{"formula": "clean (-111) face of ZrO2 in the monoclinic phase", "case": "B atom (bonded to 3 Cl, and to O of the surface) of intact adsorbed BCl3, adsorbed at a surface density of 0.75 × 10¹⁴ per cm²", "xc": "HSE06 ΔSCF on r²SCAN+rVV10 geometries", "remark": "its lab check passed, but had no case like this", "B 1s BE (vs. E_vac of the adsorbate-free surface, one-point calibration to experiment) [eV]": 197.63}
{"formula": "hydroxylated α-cristobalite SiO2(101) (single silanols, 4.9 OH/nm²)", "case": "reaction Al-O-H* + SiH(NMe2)3 → Al-O-SiH(NMe2)2* + HNMe2 (next cycle's ligand exchange; following O-H* + AlMe3 → O-AlMe2* + CH4 and then O-AlMe2* + H2O → O-AlMe(OH)* + CH4 and then O-AlMe(OH)* + H2O → O-Al(OH)2* + CH4; the grafted Al is bonded to one O and one OH of the surface), A_cell = 1.63 nm²", "xc": "HSE06-D3(BJ)//r²SCAN+rVV10", "remark": "the starting surface has a lower form", "computed E_LUMO − E_HOMO of the thin slab before the step (surface states counted) [eV]": 7.22, "ε_HOMO of the starting slab relative to the vacuum level [eV]": -8.48, "E_LUMO of the slab vs. vacuum (before the step) [eV]": -1.26, "computed gap between the highest occupied and lowest unoccupied levels of the reacted thin slab (surface states included, any gaseous product removed) [eV]": 4.58, "post-reaction HOMO level of the slab relative to E_vac (any gaseous by-product removed) [eV]": -5.87, "slab ε_LUMO referenced to the vacuum level (after the step, any evolved gas removed) [eV]": -1.29}
{"formula": "GaAs (001) (clean, c(4x4) beta reconstruction)", "case": "reaction SbH3(g) → SbH2* + H* (dissociative adsorption) at the two atoms of one dimer (bare As and bare As), for the centre dimer of a block in a cell of 1.28 nm²", "xc": "rev-vdW-DF2//r²SCAN+rVV10", "remark": "r2SCAN+rVV10 missed its lab check on barriers; other bonds change too", "reverse activation barrier E_a(rev) [eV]": 0.31}
{"formula": "ZrO2:Zn (Pca2₁, 3.12% cation-site substitution, 1.56% of O sites vacant for charge balance)", "case": "lattice-matched to the polar phase's (111) plane under -2% biaxial strain, own minimum-energy orientation, cation disorder from a single Zr31ZnO63 SQS", "xc": "HSE06 on r²SCAN+rVV10 geometries", "remark": "not checked against measurements", "energy above the polar Pca2_1 film [meV per formula unit]": 0.0}
{"formula": "germanium", "sg": "Fd-3m", "case": "interstitial iron atom at a 90° Shockley partial dislocation, Burgers vector 1/6⟨112⟩, line along ⟨110⟩, glide plane (111), core structure: glide set, with the double-period reconstruction, one defect per 16.1 Å of line", "xc": "r²SCAN", "remark": "not checked against measurements", "charge transition level ε(+1/0) in the bulk, relative to the VBM [eV]": 0.33}
{"formula": "gas-phase ligand exchange NiCl2 + SiH3N(CH3)2 → Ni(N(CH3)2)Cl + SiH3Cl", "xc": "transition-state theory with Eckart tunneling on ωB97M-V//ωB97X-D3(BJ)", "remark": "not checked against measurements; the pair may be trapped as a complex", "log₁₀ reaction probability per collision (100 °C, high-pressure limit)": -6.7, "log₁₀ reaction probability per collision (200 °C, high-pressure limit)": -6.4, "log₁₀ reaction probability per collision (300 °C, high-pressure limit)": -6.1, "log₁₀ reaction probability per collision (400 °C, high-pressure limit)": -5.9}
{"formula": "Si(100)-(2×1) slab with one OH at the same end of every dimer in a row and one H at the opposite end", "case": "C atom (in C12H31MoN4; bonded to N and 3 C; one of 2 alike) of reacted Mo(NtBu)2(NMe2)2 (turned into C12H31MoN4 (with H from the slab, on O)), adsorbed at a surface density of 0.42 × 10¹⁴ per cm²", "xc": "HSE06 ΔSCF on r²SCAN+rVV10 geometries", "remark": "its lab check passed, but had no case like this; the surface is metastable, as it has a lower form; other products may be lower", "C 1s BE (vs. E_vac of the adsorbate-free surface, one-point calibration to experiment) [eV]": 290.87}
{"formula": "cubic yttria", "sg": "Ia-3", "case": "H(i)–F(O) complex, charge 0, C1 symmetry, local vibrational mode: the highest of 3", "xc": "r²SCAN", "harmonic wavenumber ν̃ [cm⁻¹]": 1232, "harmonic vibrational frequency (80-site supercell, single k-point) [cm⁻¹]": 1238, "wavenumber ν̃ in the harmonic approximation for ²H on the defect's H site [cm⁻¹]": 880}
{"formula": "iridium monosilicide", "sg": "Pnma", "case": "Na dissolved, chemical-potential range limited by precipitation of the pure elements or by vacancies forming spontaneously, without other compounds as competing phases", "xc": "PBEsol on r²SCAN geometries", "remark": "the same calculation in r2SCAN missed its lab check; may not be converged with the cell's size; this route is in doubt", "activation energy for Si-vacancy-mediated diffusion at equilibrium under Ir-rich conditions, referenced to the most stable site [eV]": 3.07, "activation energy for Si-vacancy-mediated diffusion at equilibrium under Si-rich conditions, referenced to the most stable site [eV]": 7.38}
{"formula": "ordered Hf0.5Zr0.5O2", "sg": "Pc", "case": "Ta(Hf)–Ga(Hf) complex, polar orthorhombic phase, Hf and Zr in alternate (001) planes, charge +1, spin 1/2, about C1 symmetry, nucleus: Ga with 6 O at 1.97 to 2.05 Å, part of the defect, 2.02 Å from the atom with the most spin", "xc": "HSE", "remark": "a lower, rearranged state exists; the isotropic part lacks core polarization", "Fermi contact term for ⁶⁹Ga [MHz]": -82.8, "⁶⁹Ga anisotropic hyperfine parameter b (A∥ = a + 2b) [MHz]": 0.87}
{"formula": "amorphous InZnO_x (In/Zn = 2/1)", "case": "O atom (bonded to 3 In and 1 Zn; 3.78 Å from the defect) at interstitial H (charge +1; as a hydroxyl; nearest metals Zn at 2.3 Å, In at 2.6 Å, In at 2.7 Å, In at 2.8 Å and In at 3.0 Å)", "xc": "r²SCAN", "remark": "not checked against measurements; a learned potential made the glass; without the cell's charged background, about 0.2 eV higher per unit of positive charge; with the core hole its sign may differ", "initial-state O 1s binding energy relative to the average for oxygen in the defect-free film [eV]": 0.31, "O 1s binding energy shift in the initial-state approximation, relative to the same atom without the defect [eV]": 0.08}
{"formula": "zircon-type ZrSiO4", "case": "V(Zr), charge -1, spin 1/2, about C1 symmetry, nucleus: Si with 4 O at 1.58 to 1.66 Å, 3.25 Å from the atom with the most spin", "xc": "PBEsol on HSE06 geometries", "remark": "this charge is never the stable one; the state is in doubt", "net spin within the atom's Voronoi cell [electrons]": -0.001}